Formula & Symmetry & Method & Volume [Å3/atom] \\
\hline
BiSbTe$_{3}$ & C2/m & PBE+D3(BJ) & 32.4 \\
Fe2Co2Ni3Pt & I4mm & EAM (force field) & 11.4 \\